First-principles data

K2Li4BiSb in No. 25, -0.75% uniaxial strain along [001] by M06-SX → calculated energy band gap 1.05 eV
BeOsSi in No. 107 by MN12-SX → calculated minimum direct band gap 2.421 eV
Sr3ZnO4 in No. 65 by MACE-MPA-0 (machine-learned potential) (remark: without LO-TO splitting) → highest Γ-point phonon frequency 469 1/cm
Sb3Ga2PAs4 in No. 44 by DFT-r2SCAN → enthalpy of formation 0.06 eV per atom
Ag2CdZrS4 in No. 121, -0.5% biaxial strain in the (100) plane by PET-MAD-S 1.6 (machine-learned potential) → frequency of the lowest Γ-point optical mode (negative values denote imaginary frequencies) 37.57 1/cm
La2CoNiO6 in No. 148 by BLYP → density of states within about 0.4 eV of the Fermi energy 0.533 states/eV per atom, spin polarization ratio near the Fermi energy -51.73 %, maximum atom-resolved spin moment 1.136 μB
ZnNiSb in F-43m by DFT (LDA) → volume per atom 16.3 Å3/atom
HfZr2NbN4 in No. 25 by PET-OMat-S (machine-learned potential) → G_VRH 136.2 GPa, E_Hill 345.8 GPa, Voigt-Reuss-Hill Poisson ratio ν_VRH 0.270, longitudinal sound velocity vl (polycrystalline) 6.912 km/s, polycrystalline transverse sound velocity 3.880 km/s, elastic Debye temperature θD 566.2 K